Computed values

We ran HSE06 + spin-orbit coupling on Al0.25Ga0.75N/Al0.5Ga0.5N on Al0.25Ga0.75N(0001) (remark: this method failed a lab check: barrier for holes) and found that its VBM of Al0.25Ga0.75N relative to Al0.5Ga0.5N is 0.175 eV.

When a TiSi2 (111) (Fddd)/MoN (10-11) (P6_3mc) stack is calculated with r2SCAN+rVV10, the work of separation W_sep is 2.77 J/m^2, the closest atomic contact across the interface is 1.74 Å and the Φ(TiSi2) − Φ(MoN) is 0.72 eV.

When a CdGeAs2 (100) (I-42d)/CdS (100) (F-43m) stack, coincidence cell 2 is calculated with r2SCAN+rVV10, the ideal work of separation is 1.73 J/m^2, the minimum atom–atom separation across the interface is 2.34 Å and the interface dipole Δ is -1.66 eV.

When a HfTe2 (0001) (P-3m1)/NaH (100) (Fm-3m) stack is calculated with r2SCAN+rVV10, the closest atomic contact across the interface is 3.28 Å and the interface dipole Δ is 0.43 eV.

When Re3B on InP(001) is calculated with r²SCAN, the areal energy density of the interface is 1.31 J/m^2.

When a TiSi2 (001) (Cmcm)/SrTa4O11 (11-22) (P6_322) stack is calculated with r2SCAN+rVV10 (remark: this method failed a lab check: work of separation), the work of separation W_sep is 1.23 J/m^2.

We ran r²SCAN on P_Ge at the NiGe(101)/Ge(111) interface (1.79×10¹⁴ per cm²) (remark: the reference site may not be converged; an idealized interface; this method failed its lab check) and found that its energy change on moving the impurity from bulk germanium to the interface is -1.28 eV, its segregation energy from bulk NiGe is -0.10 eV and its dopant energy difference (NiGe interior minus Ge interior) is -1.18 eV.

When I-4 Cu2ZnGeTe4(100) on Fm-3m SrF2(110) is calculated with r2SCAN+rVV10, the work of separation W_sep is 0.14 J/m^2, the closest atomic contact across the interface is 3.31 Å and the interface dipole Δ is 0.20 eV.